Calculated properties

We ran PBEsol ΔSCF on r²SCAN+rVV10 geometries on a surface Si atom (bonded to 3 Si, and to C of the adsorbate; 0.3 Å below the adsorbate-free surface's top heavy atom; one of 4 alike) beside intact adsorbed thiophene on clean Si(100)-p(2×2) surface with asymmetric dimers (adsorbed at a surface density of 0.85 × 10¹⁴ per cm²) (remark: its lab check passed, but had no case like this) and found that its core-level Si 2p3/2 binding energy (from the vacuum level of the adsorbate-free surface, calibrated to one measured line) is 104.35 eV and its core-level Si 2p3/2 binding-energy shift (relative to the substrate's own line) is 0.01 eV.